Formula & System & Functional & Ionization potential [eV] \\
\hline
GeSe & sheet, +3% biaxial strain in its plane & LDA & 5.0 \\